Ti3V2O9 (C2/c): theory against experiment

### Density
| source | value | notes |
|---|---|---|
| r2SCAN+U | 4.45 g/cm³ | calculated |
| HSE06 hybrid DFT | 4.5 g/cm³ | calculated |
| measured | 4.48 g/cm³ | schreyerite, calculated from X-ray cell |